First-principles data

We ran ωB97X-D3(BJ) on the transition state of the gas-phase oxidative addition Ir(MeCp) + HI → IrH(MeCp)I (triplet path) and found that its I-H distance (breaking bond) is 1.64 Å, its I-H Mayer bond order (breaking bond) is 0.88, its Ir-I distance (forming bond) is 2.58 Å, its Ir-I Mayer bond order (forming bond) is 0.64, its Ir-H distance (forming bond) is 2.54 Å and its Ir-H Mayer bond order (forming bond) is 0.09. When the gas-phase oxidative addition Co(CO)3 + HI → CoHI(CO)3 is calculated with ωB97X-D3(BJ) (remark: the path may end in a higher isomer of the product), the I-H distance (broken bond, in the product) is 3.95 Å, the I-H Mayer bond order (broken bond, in the product) is 0.04, the Co-I distance (new bond in the product) is 2.51 Å, the Co-I Mayer bond order (new bond in the product) is 0.88, the Co-H distance (new bond in the product) is 1.48 Å and the Co-H Mayer bond order (new bond in the product) is 0.78. We ran ωB97X-D3(BJ) on gaseous HI (name: hydrogen iodide) and found that its I-H distance is 1.604 Å. When the reactant complex of the gas-phase oxidative addition Ir(EtCp) + HI → IrH(EtCp)I (triplet) is calculated with ωB97X-D3(BJ), the I-H distance (bond that the reaction breaks) is 1.62 Å, the I-H Mayer bond order (bond that the reaction breaks) is 0.93, the Ir-I distance (bond that the reaction forms) is 2.54 Å, the Ir-I Mayer bond order (bond that the reaction forms) is 0.73, the Ir-H distance (bond that the reaction forms) is 3.39 Å and the Ir-H Mayer bond order (bond that the reaction forms) is 0.03. We ran ωB97X-D3(BJ) on the transition state of the gas-phase oxidative addition RhCl(CO) + HI → RhHClI(CO) (singlet path) and found that its I-H distance (breaking bond) is 1.65 Å, its I-H Mayer bond order (breaking bond) is 0.85, its Rh-I distance (forming bond) is 2.57 Å, its Rh-I Mayer bond order (forming bond) is 0.76, its Rh-H distance (forming bond) is 2.27 Å and its Rh-H Mayer bond order (forming bond) is 0.12. We ran ωB97X-D3(BJ) on the oxidative addition Ru(C$_{6}$H$_{6}$)(g) + HI(g) → RuH(C$_{6}$H$_{6}$)I(g) and found that its I-H distance (broken bond, in the product) is 2.91 Å, its I-H Mayer bond order (broken bond, in the product) is 0.03, its Ru-I distance (new bond in the product) is 2.56 Å, its Ru-I Mayer bond order (new bond in the product) is 1.02, its Ru-H distance (new bond in the product) is 1.60 Å and its Ru-H Mayer bond order (new bond in the product) is 0.91. When the reactant complex of the gas-phase oxidative addition Rh(acac)(cod) + HI → RhH(acac)(cod)I (singlet; acac: acetylacetonate, cod: 1,5-cyclooctadiene) is calculated with ωB97X-D3(BJ), the I-H distance (bond that the reaction breaks) is 1.68 Å, the I-H Mayer bond order (bond that the reaction breaks) is 0.81, the Rh-I distance (bond that the reaction forms) is 3.60 Å, the Rh-I Mayer bond order (bond that the reaction forms) is 0.16, the Rh-H distance (bond that the reaction forms) is 1.95 Å and the Rh-H Mayer bond order (bond that the reaction forms) is 0.14. When the transition state of the gas-phase oxidative addition Ir(acac)(cod) + HI → IrH(acac)(cod)I (singlet path; acac: acetylacetonate, cod: 1,5-cyclooctadiene) is calculated with ωB97X-D3(BJ), the I-H distance (breaking bond) is 1.89 Å, the I-H Mayer bond order (breaking bond) is 0.50, the Ir-I distance (forming bond) is 3.05 Å, the Ir-I Mayer bond order (forming bond) is 0.41, the Ir-H distance (forming bond) is 1.66 Å and the Ir-H Mayer bond order (forming bond) is 0.47. When the gas-phase oxidative addition Ru(cymene) + HI → RuH(cymene)I (cymene: p-cymene) is calculated with ωB97X-D3(BJ), the I-H distance (broken bond, in the product) is 2.95 Å, the I-H Mayer bond order (broken bond, in the product) is 0.02, the Ru-I distance (new bond in the product) is 2.57 Å, the Ru-I Mayer bond order (new bond in the product) is 1.00, the Ru-H distance (new bond in the product) is 1.60 Å and the Ru-H Mayer bond order (new bond in the product) is 0.92. We ran ωB97X-D3(BJ) on the oxidative addition reaction Ru(dmbd)(CO)$_{2}$ + HI → RuH(dmbd)I(CO)$_{2}$ in the gas phase (dmbd: 2,3-dimethylbutadiene) (remark: a species has a lower, rearranged form; the path may end in a higher isomer of the product) and found that its I-H distance (broken bond, in the product) is 4.24 Å, its I-H Mayer bond order (broken bond, in the product) is 0.03, its Ru-I distance (new bond in the product) is 2.73 Å, its Ru-I Mayer bond order (new bond in the product) is 0.84, its Ru-H distance (new bond in the product) is 1.59 Å and its Ru-H Mayer bond order (new bond in the product) is 0.79. When the transition state for gas-phase oxidative addition of HI to Rh(CH$_{2}$CHCH$_{2}$)(CO)$_{2}$ to give RhH(CH$_{2}$CHCH$_{2}$)I(CO)$_{2}$ (singlet path) is calculated with ωB97X-D3(BJ), the I-H distance (breaking bond) is 1.86 Å, the I-H Mayer bond order (breaking bond) is 0.52, the Rh-I distance (forming bond) is 2.84 Å, the Rh-I Mayer bond order (forming bond) is 0.56, the Rh-H distance (forming bond) is 1.67 Å and the Rh-H Mayer bond order (forming bond) is 0.43. We ran ωB97X-D3(BJ) on the oxidative addition W(CO)$_{5}$(g) + HI(g) → WHI(CO)$_{5}$(g) and found that its I-H distance (broken bond, in the product) is 4.28 Å, its I-H Mayer bond order (broken bond, in the product) is 0.04, its W-I distance (new bond in the product) is 2.77 Å, its W-I Mayer bond order (new bond in the product) is 0.83, its W-H distance (new bond in the product) is 1.72 Å and its W-H Mayer bond order (new bond in the product) is 0.68. When the reactant complex of the gas-phase oxidative addition RhCp + HI → RhHCpI (triplet) is calculated with ωB97X-D3(BJ), the I-H distance (bond that the reaction breaks) is 1.62 Å, the I-H Mayer bond order (bond that the reaction breaks) is 0.94, the Rh-I distance (bond that the reaction forms) is 2.59 Å, the Rh-I Mayer bond order (bond that the reaction forms) is 0.56, the Rh-H distance (bond that the reaction forms) is 3.47 Å and the Rh-H Mayer bond order (bond that the reaction forms) is 0.02. When the transition state of the gas-phase oxidative addition Ru(tmm)(CO)2 + HI → RuH(tmm)I(CO)2 (singlet path; tmm: trimethylenemethane) is calculated with ωB97X-D3(BJ), the I-H distance (breaking bond) is 1.62 Å, the I-H Mayer bond order (breaking bond) is 0.88, the Ru-I distance (forming bond) is 2.83 Å, the Ru-I Mayer bond order (forming bond) is 0.42, the Ru-H distance (forming bond) is 2.44 Å and the Ru-H Mayer bond order (forming bond) is 0.07.